Computed values

Cu3Ac (P63/mmc), (21-30) facet
functional: DFT (r2SCAN)
surface formation energy: 1.00 J m-2

Nb3BaO7N (Cm), (20-1) facet
functional: DFT (r2SCAN)
surface formation energy: 0.59 J m-2